We ran LC-ωPBE-D3(BJ)/SMD//B3LYP-D4 on the reaction H₃PO₄ + Si(OH)₂(CF₃)(OSiH₃) → Si(OH)₂(CF₃)(OP(O)(OH)₂) + SiH₃(OH) in aqueous solution (non-ionized species at 1 mol·L⁻¹ in pure water, solvent not modeled explicitly) (remark: checked against only a few measurements) and found that its reaction Gibbs energy ΔrG at 25 °C is 18.7 kJ/mol.

We ran r2SCAN+rVV10 on the band of the Ga-O stretch of OH bonded to Ga (mixed with the bend of OH bonded to two Zn; the lower in wavenumber of 2 such; 2 modes per cell) at the reacting site before the step O-H* + HfCl4 → O-HfCl3* + HCl on amorphous InGaZnO4 with 6.9 OH per nm² (1.2 nm² cell) (remark: such values missed their lab check in r2SCAN+rVV10; one small patch, and a learned potential made the glass) and found that its ω_harm (intensity-weighted mean) is 618 cm-1 and its harmonic wavenumber after deuteration (H → D) is 523 cm-1.